DFT results

At the r2SCAN level, TiNiCuZn (F-43m, no. 216) shows a perceptual lightness L* of 78, a colour parameter a* of -3, a b* value of 5 and a chroma (C*_ab) of 6.
At the r2SCAN level, ScTi2Zn3 (P4/mmm, no. 123) shows a perceptual lightness L* of 77, a colour parameter a* of 1, a b* value of 2 and a chroma (C*_ab) of 2.
According to r2SCAN, TiAl12 (Im-3, no. 204) has a perceptual lightness L* of 89, a colour parameter a* of 0.00, a b* value of 0.00 and a chroma (C*_ab) of 1.
At the r2SCAN level, Pd7Ge2Bi (I4/mmm, no. 139) shows a perceptual lightness L* of 81, a colour parameter a* of -1, a b* value of 6 and a chroma (C*_ab) of 6.
At the r²SCAN+rVV10 level, CsPdS (C2/m, no. 12) shows a perceptual lightness L* of 54, a colour parameter a* of 19, a b* value of 15 and a chroma (C*_ab) of 24.
At the r2SCAN level, CoNi3P2 (Ibam) shows a perceptual lightness L* of 75, a colour parameter a* of 2, a b* value of -1 and a chroma (C*_ab) of 2.
According to r2SCAN, MgWB4 (P6/mmm, no. 191) has a perceptual lightness L* of 74, a colour parameter a* of 9, a b* value of 6 and a chroma (C*_ab) of 10.
According to r2SCAN, Sr2IrZn2 (C2/m, no. 12) has a perceptual lightness L* of 75, a colour parameter a* of 0.00, a b* value of 0.00 and a chroma (C*_ab) of 0.00.
At the r2SCAN level, Hf2V3Ir (R-3m, no. 166) shows a perceptual lightness L* of 84, a colour parameter a* of 0.00, a b* value of 6 and a chroma (C*_ab) of 6.
At the r2SCAN level, BaNb2As2 (I4/mmm) shows a perceptual lightness L* of 69, a colour parameter a* of -1, a b* value of -8 and a chroma (C*_ab) of 8.
At the r²SCAN+rVV10 level, Cu2VSe4 (P-42m, no. 111) shows a perceptual lightness L* of 62, a colour parameter a* of 4, a b* value of 0.00 and a chroma (C*_ab) of 4.
At the r2SCAN level, AuSn (I4/mmm) shows a perceptual lightness L* of 92, a colour parameter a* of 0.00, a b* value of -2 and a chroma (C*_ab) of 2.